Calculated properties

| compound | space group | system | theory | result |
|---|---|---|---|---|
| tetragonal CuAu2Zn | P4/mmm, no. 123 | - | HSE06 | electronic DOS in a window of about ±0.2 eV centered on the Fermi energy 0.229 states/eV per atom |
| trigonal Hf3S2Se3Te | P3m1, no. 156 | (0001) in-plane biaxial strain of -2.4%, no out-of-plane cell relaxation | rVV10 | electronic DOS in a window of about ±0.2 eV centered on the Fermi energy 0.196 states/eV per atom; E_strained − E_unstrained 11.25 meV per atom; direction-averaged in-plane stress σ_ip (positive for tension) -3.155 GPa |
| hexagonal diamond Sn | P63/mmc, no. 194 | -0.5% equibiaxial strain in (0001) | r2SCAN | electronic DOS in a window of about ±0.2 eV centered on the Fermi energy 0.025 states/eV per atom; E_strained − E_unstrained 0.528 meV per atom; direction-averaged in-plane stress σ_ip (positive for tension) -0.503 GPa |
| LuCu4In | F-43m | +3.6% biaxial strain in the (001) plane, other dimensions held | PBEsol | electronic DOS in a window of about ±0.2 eV centered on the Fermi energy 0.128 states/eV per atom; E_strained − E_unstrained 30.29 meV per atom; direction-averaged in-plane stress σ_ip (positive for tension) 8.358 GPa |
| tetragonal MgPt2Al | P4/mmm, no. 123 | using the MgAu2Al cell parameters | r2SCAN | electronic DOS in a window of about ±0.2 eV centered on the Fermi energy 0.437 states/eV per atom; average Fermi velocity 7.342 10⁵ m/s |
| trigonal SrMgCu2Cd2 | P-3m1, no. 164 | - | HSE12s | electronic DOS in a window of about ±0.2 eV centered on the Fermi energy 0.372 states/eV per atom |
| NbRuSi | P-6m2 | +2% biaxial strain in the (10-10) plane | BLYP | electronic DOS in a window of about ±0.2 eV centered on the Fermi energy 0.628 states/eV per atom; average Fermi velocity 4.554 10⁵ m/s; E_strained − E_unstrained 11.00 meV per atom; direction-averaged in-plane stress σ_ip (positive for tension) 5.388 GPa |
| rhombohedral Cu5Sn | R32, no. 155 | - | mBEEF | electronic DOS in a window of about ±0.2 eV centered on the Fermi energy 0.270 states/eV per atom |